[G0W0@r²SCAN] Si2B3O6N (R32): computed smallest direct gap from G0W0 with spin-orbit coupling = 8.41 eV, lowest direct bandgap relative to the fundamental bandgap (one-shot GW with spin-orbit interaction) = 0.18 eV
[G0W0@r²SCAN (with r²SCAN's spin-orbit coupling added)] ZnTeO4 (P2/c): computed smallest direct gap from G0W0 with spin-orbit coupling = 3.51 eV, lowest direct bandgap relative to the fundamental bandgap (one-shot GW with spin-orbit interaction) = 0.34 eV
[G0W0@r²SCAN (with r²SCAN's spin-orbit coupling added)] Al3InSb4 (P-43m): computed smallest direct gap from G0W0 with spin-orbit coupling = 1.48 eV, lowest direct bandgap relative to the fundamental bandgap (one-shot GW with spin-orbit interaction) = 0.02 eV
[G0W0@r²SCAN (with r²SCAN's spin-orbit coupling added)] tetragonal PbTiO3 (P4mm): computed smallest direct gap from G0W0 with spin-orbit coupling = 3.89 eV, lowest direct bandgap relative to the fundamental bandgap (one-shot GW with spin-orbit interaction) = 0.58 eV
[G0W0@r²SCAN (with r²SCAN's spin-orbit coupling added)] Sr2SnO4 (strontium orthostannate) (Cmce): computed smallest direct gap from G0W0 with spin-orbit coupling = 5.36 eV, lowest direct bandgap relative to the fundamental bandgap (one-shot GW with spin-orbit interaction) = 0.11 eV
[G0W0@r²SCAN (with r²SCAN's spin-orbit coupling added)] Mo2SiS6 (P-3m1): computed smallest direct gap from G0W0 with spin-orbit coupling = 1.84 eV, lowest direct bandgap relative to the fundamental bandgap (one-shot GW with spin-orbit interaction) = 0.51 eV
[G0W0@r²SCAN] γ-lithium metaborate: computed smallest direct gap from G0W0 with spin-orbit coupling = 10.92 eV, lowest direct bandgap relative to the fundamental bandgap (one-shot GW with spin-orbit interaction) = 0.09 eV
[G0W0@r²SCAN (with r²SCAN's spin-orbit coupling added)] ecandrewsite (zinc metatitanate): computed smallest direct gap from G0W0 with spin-orbit coupling = 5.18 eV, lowest direct bandgap relative to the fundamental bandgap (one-shot GW with spin-orbit interaction) = 0.02 eV
[G0W0@r²SCAN (with r²SCAN's spin-orbit coupling added)] GeNb3O3Br8F (P1): computed smallest direct gap from G0W0 with spin-orbit coupling = 1.98 eV, lowest direct bandgap relative to the fundamental bandgap (one-shot GW with spin-orbit interaction) = 0.07 eV
[G0W0@r²SCAN (with r²SCAN's spin-orbit coupling added)] Hf2Sr3O7 (Cmc2_1): computed smallest direct gap from G0W0 with spin-orbit coupling = 6.50 eV, lowest direct bandgap relative to the fundamental bandgap (one-shot GW with spin-orbit interaction) = 0.00 eV
[G0W0@r²SCAN (with r²SCAN's spin-orbit coupling added)] MoSiP4 (R3m): computed smallest direct gap from G0W0 with spin-orbit coupling = 0.73 eV, lowest direct bandgap relative to the fundamental bandgap (one-shot GW with spin-orbit interaction) = 0.14 eV
[G0W0@r²SCAN (with r²SCAN's spin-orbit coupling added)] SnHgCs2Te4 (I-42m): computed smallest direct gap from G0W0 with spin-orbit coupling = 2.08 eV, lowest direct bandgap relative to the fundamental bandgap (one-shot GW with spin-orbit interaction) = 0.59 eV
[G0W0@r²SCAN (with r²SCAN's spin-orbit coupling added)] Ga2SnTe (I-42d): computed smallest direct gap from G0W0 with spin-orbit coupling = 0.48 eV, lowest direct bandgap relative to the fundamental bandgap (one-shot GW with spin-orbit interaction) = 0.00 eV
[G0W0@r²SCAN (with r²SCAN's spin-orbit coupling added)] HfO2 (Pbcn): computed smallest direct gap from G0W0 with spin-orbit coupling = 7.05 eV, lowest direct bandgap relative to the fundamental bandgap (one-shot GW with spin-orbit interaction) = 0.05 eV
[G0W0@r²SCAN (with r²SCAN's spin-orbit coupling added)] Sc2SeS2 (Immm): computed smallest direct gap from G0W0 with spin-orbit coupling = 2.96 eV, lowest direct bandgap relative to the fundamental bandgap (one-shot GW with spin-orbit interaction) = 0.48 eV
[G0W0@r²SCAN (with r²SCAN's spin-orbit coupling added)] Mg2Bi4NaO4F9 (Cc): computed smallest direct gap from G0W0 with spin-orbit coupling = 4.69 eV, lowest direct bandgap relative to the fundamental bandgap (one-shot GW with spin-orbit interaction) = 0.00 eV